First-principles data

Mo(110) at a terrace loading of 5.4 Cl/nm², etch step *MoO2 + *Cl → MoO2Cl(g) (the Mo is an adatom, and takes Cl from the terrace), 1.12 nm² cell by rev-vdW-DF2//r2SCAN+rVV10 (remark: not checked against measurements; the open-shell product is less sure; the product is barely a minimum) -> energy to desorb the gaseous product 4.59 eV
aqueous [CeF3(H2O)3], distorted octahedral, doublet by ωB97M-V/SMD//B3LYP-D4 with no outer waters -> lowest Wiberg index of any cerium–fluorine bond 0.67, Ce–F Wiberg bond index (highest value) 0.68, Wiberg bond order between Ce and coordinated water 0.24